DFT results

BaMg2F6 (space group P4/mmm) | r2SCAN+rVV10 | total magnetic moment per atom: 0.0 μB per atom
inverse perovskite Ce<sub>3</sub>InN | r2SCAN meta-GGA (remark: the magnetic order is undecided) | total magnetic moment per atom: 0.0 μB per atom
orthorhombic Ta<sub>2</sub>V<sub>3</sub>Ga (space group #63) | r2SCAN meta-GGA | total magnetic moment per atom: 0.0 μB per atom
tetragonal LiMgSb (space group #131) | r2SCAN meta-GGA | total magnetic moment per atom: 0.0 μB per atom
rhombohedral SrRuZnH<sub>6</sub> (space group #160) | r2SCAN meta-GGA | total magnetic moment per atom: 0.0 μB per atom
orthorhombic barium dibromide (space group #62) | rev-vdW-DF2 | total magnetic moment per atom: 0.0 μB per atom
LiBO2 (space group I-42m) | r2SCAN+rVV10 | total magnetic moment per atom: 0.0 μB per atom
Li4HgSb2 (space group R-3m) | r2SCAN+rVV10 | total magnetic moment per atom: 0.0 μB per atom
monoclinic SnBO<sub>2</sub>F (space group #5) | r2SCAN+rVV10 | total magnetic moment per atom: 0.0 μB per atom
trigonal PbB<sub>2</sub>O<sub>3</sub>F<sub>2</sub> (space group #143) | r2SCAN meta-GGA | total magnetic moment per atom: 0.0 μB per atom
rhombohedral CaAl<sub>2</sub>P<sub>2</sub> (space group #166) | r2SCAN meta-GGA | total magnetic moment per atom: 0.0 μB per atom
tetragonal RhHgCd (space group #123) | r2SCAN meta-GGA | total magnetic moment per atom: 0.0 μB per atom